Calculated properties

the RPA on parting layers (on PBEsol's orbitals, with r2SCAN+D4's spacing and relaxation) run on YO(NO3) (Pcca) finished: exfoliation energy in the random phase approximation = 9.7 meV/Å^2
the RPA on parting layers (on PBEsol's orbitals, with r2SCAN+D4's spacing and relaxation) run on N1 O4 Pr1 (Aem2, orthorhombic) finished: exfoliation energy in the random phase approximation = 12.1 meV/Å^2
the RPA on parting layers (on PBEsol's orbitals, with r2SCAN+rVV10's spacing and relaxation) run on AlTeBr (Pnnm) finished: exfoliation energy in the random phase approximation = 9.8 meV/Å^2
the RPA on parting layers (on PBEsol's orbitals, with r2SCAN+D4's spacing and relaxation) run on ordered Hf0.5Zr0.5S3 (Pm, monoclinic) finished: exfoliation energy in the random phase approximation = 17.5 meV/Å^2
the RPA on parting layers (on PBEsol's orbitals, with r2SCAN+rVV10's spacing and relaxation) run on magnesium tin fluoride MgSnF4 (C2, monoclinic) finished: exfoliation energy in the random phase approximation = 19.2 meV/Å^2
the RPA on parting layers (on PBEsol's orbitals, with r2SCAN+D4's spacing and relaxation) run on Er1 I1 Se1 (Pmmn, orthorhombic) finished: exfoliation energy in the random phase approximation = 9.5 meV/Å^2
the RPA on parting layers (on PBEsol's orbitals, with r2SCAN+rVV10's spacing and relaxation) run on ZnS2O6F2 (P-3) finished: exfoliation energy in the random phase approximation = 7.0 meV/Å^2
the RPA on parting layers (on PBEsol's orbitals, with r2SCAN+rVV10's spacing and relaxation) run on C1 O3 Tl2 (C2/m, monoclinic) finished: exfoliation energy in the random phase approximation = 14.9 meV/Å^2
the RPA on parting layers (on PBEsol's orbitals, with r2SCAN+rVV10's spacing and relaxation) run on C1 N2 Pb1 (Pnma, orthorhombic) finished: exfoliation energy in the random phase approximation = 23.4 meV/Å^2